amorphous In-Ga-Zn oxide (In:Ga:Zn = 1:1:4), O atom (neighbours Zn at 1.96 Å (which has 4 O), In at 2.07 Å (5 O), In at 2.08 Å (5 O)), defect-free, quenched sample 4 by r²SCAN (remark: not checked against measurements; a learned potential made the glass) -> initial-state O 1s binding energy relative to the average for oxygen in the defect-free film -0.25 eV
the reaction SiHI2* → SiI2* + H* on Mo(111) by optB88-vdW//rev-vdW-DF2 (remark: the same calculation in rev-vdW-DF2 missed its lab check; the path may rise further; only an estimate, as no saddle converged; further bonds break past the saddle) -> ETS − EIS, with the adsorbed reactant as initial state 0.00 eV
clean p(2×2) Si(100) with tilted (buckled) surface dimers and adsorbed SOCl2, coverage 0.85 per nm², intact by ωB97M-V//r2SCAN+rVV10 (remark: the same calculation in r2SCAN+rVV10 missed its lab check; at best metastable, as a reacted form is lower in r2SCAN+rVV10; a bond of the surface opens) -> E_slab+ads − E_slab − E_ads,free -2.75 eV
a-Si3N4 surface bearing 4.3 NH2 groups and 4.3 NH groups per nm², reaction N-H* + Ru(C6H6)(chd) → N-Ru(C6H6)(chd·H)* (Ru(C6H6)(chd) = (benzene)(1,3-cyclohexadiene)ruthenium) at a full inhibitor layer of acetylacetone (enol) (bound by Hacac + NH2* → C5H7O2* + NH3; 3.4 per nm²), 1.16 nm² cell by rev-vdW-DF2//r2SCAN+rVV10 (remark: not checked against measurements; from a constrained structure, not a true saddle; its edge-sharing tetrahedra may be unusually reactive; one patch of a glass that a learned potential made; the slab has a lower form) -> transition-state energy relative to the separated reactants 5.65 eV, activation barrier from the adsorbed state 6.19 eV, ETS(inhibited) − ETS(uninhibited), each at its best site 4.71 eV
a-Al2O3 with an OH site density of 7.2 sites/nm², reaction OH* + benzotriazole → C6H4N3* + H2O, 1.11 nm² cell by r2SCAN+rVV10 (remark: one patch of a glass that a learned potential made; other bonds change too; the slab has a lower form) -> dTS(H–O) of the bond formed in the reaction 1.27 Å, dTS(Al–N) of the bond formed in the reaction 2.64 Å, dTS(N–H) of the bond cleaved in the reaction 1.21 Å, dTS(Al–O) of the bond cleaved in the reaction 1.82 Å, lower bound on the imaginary frequency along the reaction coordinate at the transition state 386 cm^-1, zero-point energy of the transition state less that of the separated reactants -0.01 eV
amorphous oxide with a metal composition of In:Ga:Zn = 1:3:6, O atom (bonded to 1 Ga and 2 Zn; 2.77 Å from the defect) at interstitial H (charge -1; as H on metal; nearest metals Zn at 1.6 Å, Zn at 1.7 Å, Ga at 2.3 Å, Zn at 2.9 Å and Zn at 3.0 Å) by r²SCAN (remark: not checked against measurements; a learned potential made the glass; usually not the lowest form at this charge; without the cell's charged background, about 0.2 eV higher per unit of positive charge; with the core hole its sign may differ) -> initial-state O 1s binding energy relative to the average for oxygen in the defect-free film -0.31 eV, initial-state contribution to the O 1s binding energy shift, referenced to the same atom with no defect present 0.00 eV
aqueous cleavage of the Sn-O bond of Sn(OH)3-OSn(OH)2CH3 (a cluster model of a tin-oxo resist) by HF with H3O⁺, 3 further explicit waters, etchant at 1 mol/L, its parts already together, a path on which the metal first binds the new group by LC-ωPBE-D3(BJ)/SMD//B3LYP-D4 (remark: this method missed its lab check; the metal has fewer neighbors than in many solids, so may react far more easily than its film; the metal may hold too few waters; ωB97M-V's barriers on metals are below measured ones; forms with a further bridge, which can be much lower, were left out) -> effective activation Gibbs energy at 25 °C (maximum rise above the lowest preceding minimum, reactants included) 45.7 kJ mol⁻¹, base-10 logarithm of the per-bond Eyring rate in s⁻¹ at 25 °C and a pre-associated etchant concentration of 1 mol L⁻¹ 4.8
non-crystalline SiO2 with 1 mol of OH per 6 mol of Si (simulation cell Si36O75H6), reaction Si-O + H2O → Si-OH + H-O of one molecule with one Si-O bond, at one 1.61 Å bond picked as typical, with the attacked Si bonded to 4 O, and the leaving O to 2 Si at an angle of 171° to the bond by r2SCAN+rVV10 (remark: this method missed its lab check on reaction energies; the glass is a bond-switching model) -> energy of reaction from the separated gas molecule and glass, negative when energetically favored -0.13 eV
isolated Cl⁰–Pd⁰ atom pair, lowest electronic state found, relative to the separate atoms by scalar-relativistic PBE0 (remark: not checked against measurements) -> interatomic potential energy U(r) at r = 0.6 Å 814.0 eV, interatomic potential energy U(r) at r = 0.7 Å 492.3 eV, interatomic potential energy U(r) at r = 0.8 Å 292.5 eV, interatomic potential energy U(r) at r = 0.9 Å 173.9 eV, interatomic potential energy U(r) at r = 1 Å 105.6 eV, interatomic potential energy U(r) at r = 1.1 Å 65.61 eV
atomic Al adsorbed on Al/Ni-terminated NiAl(110) precovered with 10.7 O per nm², 0.94 nm² cell by rev-vdW-DF2 (remark: this method missed its lab check on clean surfaces) -> formation energy referenced to solid Al -1.28 eV, ΔE_ads relative to the clean surface (positive = weaker adsorption) -1.46 eV
a 3-atom Ru cluster on bare TiC(100), lowest heaped or upright form by r2SCAN+rVV10 -> min. d(Ru–Ru), intracluster 2.44 Å, shortest bond length to surface C 1.98 Å, sum of the Bader charges of the cluster atoms 0.20 e, μ_spin(cluster), Hirshfeld 3.0 μ_B, adhesion energy from a single-point free-cluster reference at the supported geometry (positive if bound) 6.01 eV
amorphous oxide with a metal composition of In:Ga:Zn = 5:1:6, H atom (of a hydroxyl; nearest O at 1.006 and 1.63 Å; its O has In at 2.13 Å (which has 5 O), In at 2.21 Å (5 O), In at 2.47 Å (6 O)) at an O vacancy holding two H (charge +2; as one H on metal and a hydroxyl; the missing O was bonded to 3 In; nearest metals In at 2.0 Å, In at 2.3 Å, In at 2.6 Å, In at 2.9 Å and In at 3.3 Å) by r²SCAN (remark: such values missed their lab check, which had only other elements; a learned potential made the glass) -> ²H C_Q 0.180 MHz, EFG tensor asymmetry 0.06
unsupported 5-cation-layer HfO2 (-111) slab cleaved from the monoclinic P21/c phase, at +3% biaxial strain, bare by r2SCAN+rVV10 (remark: not checked against measurements) -> in-plane normal stress of the equally strained bulk along the 6.89 Å lattice vector (positive in tension) 10.16 GPa, transverse in-plane stress in an equally strained bulk crystal (⊥ to the cell's 6.89 Å side, tension taken as positive) 12.26 GPa, in-plane shear stress along the 6.89 Å cell axis (absolute value, bulk reference at the same strain) 1.38 GPa, in-plane surface stress τ in the direction of the 6.89 Å cell vector (positive in tension) 4.42 N/m, surface stress component perpendicular to the 6.89 Å axis (positive in tension) 2.42 N/m, magnitude of the surface shear stress along the 6.89 Å cell edge 0.01 N/m
clean TiN(100), S atom (bonded to H and C, and to Ti of the surface) of intact adsorbed PhSH, coverage 0.86 per nm² by r2SCAN on r2SCAN+rVV10 geometries -> Bader effective charge of sulfur in the ground state 0.09 e, Bader atomic charge q(S) in the core-hole final state, hole charge counted -0.18 e, change in adsorbate Bader electron population from the ground state to the core-hole state (overestimates electron transfer) 0.93
zinc blende AlN with Sc on 16.7% of the cation sites, stress-free, one quasi-random Al40Sc8N48 cell by HSE06 on r2SCAN+rVV10 geometries (remark: not checked against measurements) -> energy relative to the wurtzite phase 99.4 meV per formula unit
[Ru(C7H5O2)(H2O)5]2+ (solvent: water), octahedral, doublet, ligand bound by 1 carboxyl O; ligand, in any protonation state: benzoate by ωB97M-V/SMD//B3LYP-D4 with no outer waters -> IAO-derived charge on the ruthenium atom 1.42 e, intrinsic atomic orbital charge on the benzoate ligand -0.50 e, mean IAO partial charge on the H₂O ligands 0.22 e, intrinsic atomic orbital (IAO) charge of the most positive hydrogen 0.456 e, unpaired spin population on the Ru atom 0.91
IrSi [Pnma], atomic site-swapping disorder, long-range order parameter 0.76, where 1 is ordered and 0 random by GGA-PBEsol (remark: the lattice partly rebuilt itself on relaxing; a cell changed shape, which a film might not allow) -> shortest Ir–Ir distance 2.47 Å, shortest Ir–Si distance 2.26 Å, shortest Si–Si distance 2.31 Å
splitting of surface-bound Ru(CH2C(CH)CH2)(CO)3 into surface-bound Ru(CO)3 and CH2C(CH)CH2 on ruthenium(0001) by rev-vdW-DF2 (remark: this method puts whole depositions too far uphill; a ligand is bound by another atom than usual) -> ΔEr (each adsorbed species calculated separately) -0.03 eV
am-InGaZnO4, Ga atom (neighbours O at 1.85, 1.85 and 1.88 Å; nearest metal Zn at 2.69 Å; 1.95 Å from the defect) with the most spin in its sphere at an O vacancy (charge +1; the missing O was bonded to 1 In, 1 Ga and 1 Zn; nearest metals Zn at 1.9 Å, Ga at 2.0 Å, In at 2.6 Å, Ga at 2.6 Å and In at 2.9 Å) by r²SCAN (remark: not checked against measurements; a learned potential made the glass; it may ionize in a larger cell; this method's Ga and In couplings were 30 to 70% too small in two measured radicals; the isotropic part lacks core polarization; this form is never the stable one in HSE06) -> Fermi contact term of the ⁶⁹Ga nucleus 2010 MHz, ⁶⁹Ga principal hyperfine coupling (smallest in magnitude) 1937 MHz, gallium-69 principal hyperfine parameter A of intermediate magnitude 1938 MHz, largest-magnitude principal component of the gallium-69 hyperfine interaction 2154 MHz
m-ZrO2 (space group P21/c) with substitutional Gd at 6.25% of cation sites and F at 3.12% of anion sites, stress-free, one quasi-random Zr30Gd2O62F2 cell by r2SCAN+rVV10 (remark: not checked against measurements) -> Hill bulk modulus, BH 163 GPa, Hill average of the shear modulus, μH 87 GPa
GaP [F-43m], substitutional Tl on the Ga sublattice at an anti-phase boundary on (110), after sliding sideways from the ideal structure, charge 0 by r2SCAN (VASP) (remark: not checked against measurements; the reference site may not be converged) -> E_seg at the site nearest the fault plane, negative for binding -0.270 eV
bare W(110), Mo(CO)6 adsorbed on a full inhibitor layer of butanal (bound by butanal → C4H7O* + ½ H2; 4.0 per nm²), less one molecule per cell,, 1.48 nm² cell by optB88-vdW//r2SCAN+rVV10 (remark: not checked against measurements) -> molecular adsorption energy, E(surface + molecule) − E(surface) − E(molecule) -0.81 eV
adsorbed HCO on Co/Si-terminated CoSi2(110) by rev-vdW-DF2 -> net atoms-in-molecules (AIM) charge of the adsorbate -1.22 e, work function change upon adsorption at one adsorbate per 1.21 nm² -0.13 eV, highest harmonic wavenumber of the adsorbate 3008 cm^-1
model SiOCH: methylated a-SiO2, 2.8 Si-CH3 nm⁻², 1.4 OH nm⁻², reaction O-H* + SiH2(NEt2)2 → O-SiH2(NEt2)* + HNEt2 (SiH2(NEt2)2 = bis(diethylamino)silane) at a full inhibitor layer of (dimethylamino)trimethylsilane (bound by SiMe3(NMe2) + H* → SiC3H9* + C2H7N; 0.7 per nm²), 1.45 nm² cell by r2SCAN+rVV10 (remark: not checked against measurements; one patch of a glass that a learned potential made; the by-product is still bonded; the slab may have a lower form) -> E(intermediate with bound byproduct) − E(separated reactants) -0.71 eV